Simulation summary

According to PET-OMAD-S (machine-learned potential), SnMg₂GeN₄ (Pc) has a vt (polycrystal) of 3.840 km s⁻¹ and a Debye temperature (elastic) of 543.9 K. According to PET-OMAD-S (machine-learned potential), CuAgZnSiSe2Te2 (C2) has a vt (polycrystal) of 1.893 km s⁻¹ and a Debye temperature (elastic) of 217.0 K. According to MACE-MPA-0 (machine-learned potential), Ga₂ScY₃Se₆ (Cm) has a vt (polycrystal) of 2.310 km s⁻¹ and a Debye temperature (elastic) of 263.6 K. At the DFT-PBEsol level, IrGeSe (P2₁) shows a vt (polycrystal) of 2.881 km s⁻¹ and a Debye temperature (elastic) of 365.3 K. At the DFT-PBEsol level, Pt₈Nb₃Ta (Immm) shows a vt (polycrystal) of 1.998 km s⁻¹ and a Debye temperature (elastic) of 266.9 K. At the DFT-r2SCAN level, Rh2Ir3Pt3 (C222) shows a vt (polycrystal) of 2.820 km s⁻¹ and a Debye temperature (elastic) of 384.4 K. At the PET-MAD-S 1.6 (machine-learned potential) level, Ge₂SnSi₂C₃ (P1) shows a vt (polycrystal) of 4.065 km s⁻¹ and a Debye temperature (elastic) of 552.3 K. According to PET-OMat-S+D3(BJ) (machine-learned potential), Cu₂AgLi₃P₂S₈ (C2) has a vt (polycrystal) of 2.442 km s⁻¹ and a Debye temperature (elastic) of 309.9 K.